Computed values

O4SbTa (space group Pc); r2SCAN; ⟨q_Bader⟩(Ta) 2.99 e; ⟨q_Bader⟩(Sb) 2.06 e; ⟨q_Bader⟩(O) -1.26 e
ErGePt (space group Pnma); r2SCAN; ⟨q_Bader⟩(Er) 1.71 e; ⟨q_Bader⟩(Pt) -1.52 e; ⟨q_Bader⟩(Ge) -0.19 e
SrLaMg10 (space group Pmmm); r2SCAN; ⟨q_Bader⟩(Sr) 1.27 e; ⟨q_Bader⟩(La) 1.11 e
NiPt5Te12 (space group C2/m); r2SCAN+rVV10; ⟨q_Bader⟩(Ni) 0.13 e; ⟨q_Bader⟩(Pt) -0.44 e; ⟨q_Bader⟩(Te) 0.17 e
CaEu2NbO6 (space group P21/c); r2SCAN; ⟨q_Bader⟩(Ca) 1.56 e; ⟨q_Bader⟩(Eu) 1.87 e; ⟨q_Bader⟩(Nb) 2.85 e; ⟨q_Bader⟩(O) -1.36 e
PtRu5Sc6 (space group Cmmm); r2SCAN; ⟨q_Bader⟩(Sc) 1.51 e; ⟨q_Bader⟩(Ru) -1.45 e; ⟨q_Bader⟩(Pt) -1.82 e
CoGdKO3 (space group Cmcm); r2SCAN+U; ⟨q_Bader⟩(K) 0.85 e; ⟨q_Bader⟩(Gd) 2.08 e; ⟨q_Bader⟩(Co) 1.16 e; ⟨q_Bader⟩(O) -1.36 e
PPd4 (space group I41/a); r2SCAN; ⟨q_Bader⟩(Pd) -0.04 e; ⟨q_Bader⟩(P) 0.17 e
Cu5Mg3 (space group Cmmm); r2SCAN; ⟨q_Bader⟩(Mg) 1.56 e; ⟨q_Bader⟩(Cu) -0.93 e
HfPt6V (space group P4/mmm); r2SCAN; ⟨q_Bader⟩(Hf) 2.00 e; ⟨q_Bader⟩(V) 1.41 e; ⟨q_Bader⟩(Pt) -0.57 e
GaS2Y4 (space group Cmcm); r2SCAN; ⟨q_Bader⟩(Y) 1.49 e; ⟨q_Bader⟩(Ga) -2.25 e; ⟨q_Bader⟩(S) -1.78 e
FeRu5Ti4 (space group P4/mmm); r2SCAN; ⟨q_Bader⟩(Ti) 1.45 e; ⟨q_Bader⟩(Fe) 0.52 e; ⟨q_Bader⟩(Ru) -1.26 e
AgNScZr2 (space group P4/mmm); r2SCAN; ⟨q_Bader⟩(Sc) 1.50 e; ⟨q_Bader⟩(Zr) 1.39 e; ⟨q_Bader⟩(Ag) -2.17 e; ⟨q_Bader⟩(N) -2.10 e
InRh3Sn2Y3 (space group Amm2); r2SCAN; ⟨q_Bader⟩(Y) 1.67 e; ⟨q_Bader⟩(Rh) -1.47 e; ⟨q_Bader⟩(In) -0.13 e; ⟨q_Bader⟩(Sn) -0.23 e
FeMn5V4 (space group P4/mmm); r2SCAN; ⟨q_Bader⟩(V) 0.60 e; ⟨q_Bader⟩(Mn) -0.44 e; ⟨q_Bader⟩(Fe) -0.21 e
BiLa6Pt4 (space group Cmcm); r2SCAN; ⟨q_Bader⟩(La) 1.44 e; ⟨q_Bader⟩(Pt) -1.74 e; ⟨q_Bader⟩(Bi) -1.66 e